| compound | space group | system | lab value | theory | remark | result |
|---|---|---|---|---|---|---|
| LaRu2NiGa4 (10-10) surface | R-3m | t_film = 4.8 Å | - | HSE06 | doubtful: it includes the strain energy of another functional's geometry | surface energy per unit area 1.46 J/m^2 |
| Pd2Te2SeS | P21 | - | - | r²SCAN+rVV10 | - | a-axis lattice constant 5.891 Å; cell parameter along the b axis 8.294 Å; lattice parameter c 5.994 Å |
| H2MnP2O7 | C2/c | silicon-on-phosphorus substitution (Si_P), 1-in-8 replacement | - | DD-r²SCANH | - | calculated occupied-unoccupied gap 3.554 eV; total spin moment per cell 19 μ_B; highest spin magnetic moment among all atomic sites 4.420 μ_B |
| ZrTiSe4 | P2/m | - | - | vdW-DF-cx | - | density of electronic states g(E) within roughly 0.4 eV on either side of the Fermi level 0.261 states/eV per atom |
| HfTiMoCo | F-43m | neutral hafnium-on-cobalt antisite (Hf_Co), vs. pure elements, 32 atoms/cell | - | r2SCAN | - | ΔEf 1.07 eV |
| ZrTiNbN3 | I4mm | neutral niobium-on-zirconium antisite (Nb_Zr), 30-atom simulation cell | - | LDA | - | density of electronic states g(E) within roughly 0.4 eV on either side of the Fermi level 0.413 states/eV per atom |
| B-type Sc2O3 | C2/m | - | Sc2O3 (Ia-3): band gap = 6.0 eV (approximate) | HSE06 | - | calculated maximum bandgap in the neighbourhood of the Fermi energy 5.264 eV; calculated occupied-unoccupied gap 5.264 eV |
| HfZr2O | C2 | - | - | SG4 | - | V/N 17.2 Å3/atom |
| Ag5Cu2 | I4/mmm | Mg substituting for Ag (site 3 of 3), 1 in 25 | - | PBEsol | - | density of electronic states g(E) within roughly 0.4 eV on either side of the Fermi level 0.281 states/eV per atom |
| Mg2Ru2Sn | P4/mbm | - | - | r²SCAN+SOC | - | density of electronic states g(E) within roughly 0.2 eV on either side of the Fermi level 0.826 states/eV per atom |
| Nb2IrCo3 | P63/mmc | - | - | PBEsol | - | ΔEf -0.30 eV per atom |
| YNiIn (10-10) surface | P-62m | t_film = 6.4 Å | - | r2SCAN | - | surface energy per unit area 1.50 J/m^2 |
| NiGaAlO4 | Imma | cadmium-on-gallium substitution (Cd_Ga), 1-in-4 replacement | - | HSE06 | not the ground state | calculated maximum bandgap in the neighbourhood of the Fermi energy 2.604 eV; calculated occupied-unoccupied gap 0.000 eV; total spin moment per cell 7 μ_B; highest spin magnetic moment among all atomic sites 1.685 μ_B |
| cubic monocalcium silicate perovskite | Pm-3m | rhodium-on-silicon substitution (Rh_Si), 1-in-8 replacement | - | r2SCAN | - | substitution energy E_sub 7.78 eV |
| KNaZnO2 (0 0 1) surface | C2/c | t_film = 8.9 Å | - | HSE06 | - | average nearest-neighbor distance 2.121 Å; film thickness t from the outermost nuclear positions 7.316 Å; shortest interatomic distance d_min 1.813 Å |
| TaWAu | P4/nmm | (100) surface, 8.2 Å film | - | HSE06 | doubtful: it includes the strain energy of another functional's geometry | surface energy per unit area 2.67 J/m^2 |